clean W(110) compared with amorphous SiO2 with an OH density of 4.1 nm⁻², initial uptake of HfCl4 after the inhibitor 1,3-dimethylimidazol-2-ylidene (100 Pa; a layer with a one-molecule gap in each cell wherever it stays, which leaves SiO2 with none), precursor gas at 10 Pa by transition-state theory on r²SCAN+rVV10 (no better than guessing on published processes) (remark: this method missed its lab check on sticking probabilities; first steps on ideal surfaces, not a film's selectivity; one patch of a glass that a learned potential made; the slab has a lower form; this approach missed its lab check on selectivity; uptake on SiO2 may be too high; uptake on W(110) may be too high) => log10 of the W(110)/SiO2 uptake rate ratio at 150 °C 0.0, log10 of the W(110)/SiO2 uptake rate ratio at 250 °C 0.0, log10 of the W(110)/SiO2 uptake rate ratio at 350 °C 0.0